Tl₅In₃Te₄ (space group P3m1) was studied in mBEEF (remark: doubtful: it includes the strain energy of another functional's geometry), where its energy of mixing ΔE_mix (reference states: In₂Te and Tl₂Te, both in space group P3̄m1) equals 8.676 meV/atom.